## fcc Ir(111) slab with one Si adsorbate atom per surface supercell, 102 Å² surface cell
DFT-r2SCAN results
mean Ir-Si bond length between added atoms and substrate: 2.34 angstrom